{"formula": "CoNiMn2", "sg": "P4/mmm", "xc": "vdW-DF-cx", "remark": "doubtful: it includes the strain energy of another functional's geometry", "ΔH_mix relative to NiMn (Pm-3m) and CoMn (Pm-3m) [meV/atom]": 5.647}